[r2SCAN] Au3 Sc5 [P63/mcm]: reflectance at a wavelength of 450 nm = 43 %, reflectance at a wavelength of 550 nm = 48 %, reflectance at a wavelength of 633 nm = 55 %, reflectance at a wavelength of 650 nm = 54 %
[r2SCAN] O7 Sb3 [Imma]: reflectance at a wavelength of 450 nm = 18 %, reflectance at a wavelength of 550 nm = 12 %, reflectance at a wavelength of 633 nm = 10 %, reflectance at a wavelength of 650 nm = 10 %
[r2SCAN] Ir1 Mg1 Zn2 [Fm-3m]: reflectance at a wavelength of 450 nm = 51 %, reflectance at a wavelength of 550 nm = 57 %, reflectance at a wavelength of 633 nm = 61 %, reflectance at a wavelength of 650 nm = 61 %
[r2SCAN] Ca4Rh3H12 [Im-3m]: reflectance at a wavelength of 450 nm = 3 %, reflectance at a wavelength of 550 nm = 47 %, reflectance at a wavelength of 633 nm = 76 %, reflectance at a wavelength of 650 nm = 78 %